{"formula": "ordered Sn0.1Si0.4Ge0.5", "sg": "No. 82", "case": "+0.5% uniaxial strain along [001]", "xc": "r2SCAN", "electron band mass [mₑ]": 0.26}
{"formula": "CdSeO4", "sg": "Cmcm", "case": "+2.25% uniaxial strain along [100], other dimensions held", "xc": "PBE", "electron band mass [mₑ]": 0.36}
{"formula": "ZnLi6Cl8", "sg": "No. 225", "xc": "PBE", "electron band mass [mₑ]": 0.52}
{"formula": "ordered Mg0.5Cd0.5SnO3", "sg": "No. 8", "xc": "PBE", "electron band mass [mₑ]": 0.23}